DFT results

| Crystal | Symmetry | Case | Method | Remark | Result |
|---|---|---|---|---|---|
| tetragonal Sc4SiS3 | No. 139 | boron interstitial (B_i) | DFT (r2SCAN) | - | E_bind (single B interstitial) -2.92 eV; excess volume of the cell with one added B atom over the pristine cell 10.3 Å3; Δμ_tot of the cell upon incorporation of a single B atom 0.00 Bohr magnetons |
| monoclinic Er4OsBr4 (110) surface | No. 15 | - | DFT (r2SCAN) | 4f levels left out | E_vac − E_VBM 3.25 eV |
| orthorhombic sodium metagallate | No. 61 | sulfur interstitial (S_i) | DFT (r2SCAN) | - | E_bind (single S interstitial) -2.01 eV; excess volume of the cell with one added S atom over the pristine cell 21.9 Å3; Δμ_tot of the cell upon incorporation of a single S atom 0.00 Bohr magnetons |
| LiPdCu | P3m1 | (01-11) surface | DFT (r2SCAN) | - | surface energy 1.16 J/m^2 |
| orthorhombic Hf3CuGa3 (113) surface | No. 63 | - | DFT (r2SCAN) | - | vacuum work function 4.47 eV |
| orthorhombic lithium orthotitanate | No. 63 | - | hybrid DFT (HSE06) | - | theoretical lowest direct bandgap 6.52 eV |
| marcasite iron ditelluride | No. 58 | silver substitutional on iron (Ag_Fe) | the study of a defect (r²SCAN, against HSE06's band edges) | - | defect formation energy at mid-gap under the most favorable growth conditions 1.43 eV |
| orthorhombic Sc4TlS2 | No. 63 | - | DFT (r2SCAN) | - | E_f -1.39 eV atom⁻¹ |
| orthorhombic Sc4CP2 | No. 55 | - | DFT (r2SCAN) | - | ρ 3.36 g cm⁻³; energy above the convex hull of competing phases 13 meV per atom; atomisation energy per atom 5.58 eV atom⁻¹; D(E_F) 0.58 per eV per atom |
| NdHfIr | P4/nmm | - | DFT (r2SCAN) | 4f moments left out | magnetization M 0.00 Bohr magnetons per atom |
| Ta4ZnB | P4/nbm | (201) surface | DFT (r2SCAN) | - | surface energy 2.95 J/m^2 |
| L12 Ag3Au | Pm-3m | (111) surface | RPBE | - | H adsorption energy (RPBE) 0.344 eV; E_ads of CO (RPBE) -0.02 eV; DFT-RPBE adsorption energy of atomic hydrogen minus that of CO 0.36 eV |